1. amorphous InGaZnO₄, O atom (bonded to 2 In, 1 Ga and 1 Zn; 2.70 Å from the defect) at an O vacancy holding two H (charge +2; as one H on metal and a hydroxyl; the missing O was bonded to 2 Ga and 1 Zn; nearest metals Ga at 2.0 Å, Zn at 2.1 Å, Ga at 2.5 Å, Ga at 3.1 Å and In at 3.4 Å): r2SCAN (remark: not checked against measurements; a learned potential made the glass; without the cell's charged background, about 0.2 eV higher per unit of positive charge; with the core hole its sign may differ) initial-state O 1s core-level shift (CLS) from the mean O binding energy in the defect-free film 0.52 eV, ΔE_B(O 1s, initial state) with respect to the same site in the defect-free cell 0.15 eV